Computed values

orthorhombic ordered Sn₀.₅Ge₀.₂₅Si₀.₂₅ (space group No. 25); TPSS (remark: doubtful); density of states within about 0.2 eV of the Fermi level 0.057 states/eV per atom
monoclinic AgGaOSe (space group No. 6); PBE; density of states within about 0.2 eV of the Fermi level 0.195 states/eV per atom
orthorhombic cobalt monoboride (space group No. 62); PBEsol (remark: doubtful); density of states within about 0.2 eV of the Fermi level 0.178 states/eV per atom
rhombohedral GeSn₂C₂ (space group No. 160); rVV10; density of states within about 0.2 eV of the Fermi level 0.128 states/eV per atom
NaCl-type yttrium monoselenide; LDA; density of states within about 0.2 eV of the Fermi level 0.459 states/eV per atom; mean Fermi velocity 9.092 10⁵ m/s; shear modulus (Hill average) 39.50 GPa; Young's modulus (Hill average) 104.2 GPa; elastic constant C11 242.5 GPa; elastic constant C12 22.45 GPa
trigonal BiVS₂Se₂ (space group No. 156); LDA; density of states within about 0.2 eV of the Fermi level 0.683 states/eV per atom; spin polarisation near the Fermi level -28.70 %; largest spin moment on one atom 0.605 μB
orthorhombic ordered PtGe₀.₅Si₀.₅ (space group No. 26), ε_biax = -2% in the (001) plane; PBEsol; density of states within about 0.2 eV of the Fermi level 0.240 states/eV per atom; energy relative to the unstrained cell 10.23 meV/atom; mean in-plane stress, positive in tension -5.183 GPa
ZrNbO4 (space group P4/mmm), +3.38% shear strain between [110] and [001]; PBEsol; density of states within about 0.2 eV of the Fermi level 0.719 states/eV per atom; energy relative to the unstrained cell 2.354 meV/atom; shear stress 2.150 GPa
trigonal AuCuSn₂ (space group No. 164), uniaxial strain ∥ [1-100]: -3%; optB88-vdW; density of states within about 0.2 eV of the Fermi level 0.326 states/eV per atom
orthorhombic MnFeCo₂Ni₄ (space group No. 25), ε_biax = +1% in the (010) plane; PBE; density of states within about 0.2 eV of the Fermi level 0.906 states/eV per atom; spin polarisation near the Fermi level -34.58 %; largest spin moment on one atom 3.263 μB; energy relative to the unstrained cell 1.470 meV/atom; mean in-plane stress, positive in tension 2.054 GPa
hexagonal MgSc₇ (space group No. 187), ε_biax = -1.2% in the (0001) plane; PBE; density of states within about 0.2 eV of the Fermi level 1.882 states/eV per atom
C15 Mg₂La; r2SCAN; density of states within about 0.2 eV of the Fermi level 0.784 states/eV per atom